Computed values

Q: What does rev-vdW-DF2 give for the band of the O-H stretch of hydrogen-bonded OH bonded to two Hf (the lower in wavenumber of 2 such; one mode per cell) at the reacting site after the step O-HfCl3* + H2O → O-HfCl2(OH)* + HCl (earlier: HfCl4 binds at O-H and loses Cl as HCl) on amorphous HfO2 with a surface OH density of 6.7 nm⁻² (simulation cell of 1.2 nm²) (remark: not checked against measurements; one small patch, and a learned potential made the glass; the product may have lower forms)?
A: The integrated IR absorption intensity per cell, polarised along the surface normal is 260 km/mol.

Task: estimate the ωB97M-V//r2SCAN+rVV10 result for the reaction Hf* + 4 F* + 2 H2(g) → Hf vacancy + HfH2F2(g) + 2 HF(g) at a top Hf atom (originally bonded to 6 F) on HfF4(-111) slab (cell area 1.78 nm²) (remark: r2SCAN+rVV10 missed its lab check on which materials etch).
Answer: energy change of the overall reaction per etched atom 7.14 eV

Q: What does r2SCAN+rVV10 give for a short-circuited Ru(0001)/ZrO2(111)/Ru(0001) capacitor with a polar Pca2_1 film (6 cation planes thick, hcp Ru strained to fit the film, abrupt single-domain model, polarization counted from cubic fluorite, with 1/2 O added for each outermost cation at its top interface, polarized toward the top interface, planes counted from the interface that the polarization points away from) (remark: not checked against measurements)?
A: The out-of-plane polar offset Δz(cation–anion) at cation plane 1 is 0.18 angstrom, the out-of-plane polar offset Δz(cation–anion) at cation plane 2 is 0.21 angstrom, the out-of-plane polar offset Δz(cation–anion) at cation plane 3 is 0.20 angstrom, the out-of-plane polar offset Δz(cation–anion) at cation plane 4 is 0.20 angstrom, the out-of-plane polar offset Δz(cation–anion) at cation plane 5 is 0.20 angstrom and the out-of-plane polar offset Δz(cation–anion) at cation plane 6 is 0.20 angstrom.

Task: estimate the LAK on r2SCAN geometries result for a Zn atom (bonded to 4 O; 3.88 Å from the defect) at interstitial H (charge -1; as a hydroxyl; nearest metals Zn at 2.4 Å, Zn at 2.4 Å, Zn at 2.5 Å, Ga at 2.6 Å and Zn at 2.8 Å) in a-GaZnO (Ga:Zn = 1:5) (remark: such values missed their lab check; a learned potential made the glass; metals trap two of the electrons, and in HSE06 such forms are almost never as stable as charge +1).
Answer: electric quadrupole interaction constant C_Q(⁶⁷Zn) 18.9 MHz

Q: What does harmonic transition-state theory on RPBE//rev-vdW-DF2 give for the cleavage of BH* to B* + H* on Ir(211) with a preadsorbed F adlayer of areal density 14.6 nm⁻² (A = 1.09 nm²) (remark: the layer rearranges into a higher form than its reference, and a lower one may exist; the layer has a lower arrangement that the search missed; the layer rearranges into a lower form than its reference)?
A: The log10(k1/s⁻¹), forward step, T = 200 °C is 8.2, the log10(k1/s⁻¹), forward step, T = 300 °C is 9.1 and the log10(k1/s⁻¹), forward step, T = 400 °C is 9.7.

Q: What does CCSD(T)//ωB97X-D3(BJ) give for Cl⁻ production by DEA to gas-phase WOCl4(AsH3) with WOCl3(AsH3) as the neutral fragment (remark: not checked against measurements; some of this molecule's thresholds have a large triples correction)?
A: The minimum energy thermochemically required for the reaction at 0 K is -1.03 eV.

Task: estimate the RPBE + harmonic transition-state theory on rescaled rev-vdW-DF2 geometries and vibrations result for near-surface diffusion of atomic H into the Cu(100) slab (H adlayer of 10.2 atoms nm⁻² (6 per cell), least tightly bound atom moving from its most stable site on the surface into the most stable site in the top 2.15 Å, others staying on the surface, no tunneling) (remark: not checked against measurements; metastable, as a structure with another adatom moved lies lower; a lower minimum on the outer side makes the barrier from there higher; rough, as the saddle is mainly a motion of other atoms; the saddle leads to a state with another adatom moved).
Answer: decimal logarithm of the rate constant k in reciprocal seconds at 200 °C 10.6, decimal logarithm of the rate constant k in reciprocal seconds at 300 °C 11.1 and decimal logarithm of the rate constant k in reciprocal seconds at 400 °C 11.4

Q: What does HSE06 give for W substituting for Ga in wurtzite GaN (charge +1, spin 1, about C3v symmetry, nucleus: N with 4 Ga at 1.93 to 1.96 Å, 4.48 Å from the atom with the most spin, mean of 6 alike)?
A: The smallest-magnitude principal value of the ¹⁴N hyperfine tensor is 0.51 MHz, the ¹⁴N HFC principal value Aii (second largest in magnitude) is 0.54 MHz, the largest-magnitude principal component of the nitrogen-14 hyperfine interaction is 0.84 MHz and the core spin-polarisation contribution to the ¹⁴N Fermi contact term is -0.05 MHz.